First-principles data

[r²SCAN] zinc-blende TeZn, substitutional P impurity at the Te site, charge state -1: P displacement from the ideal lattice site = 0.01 Å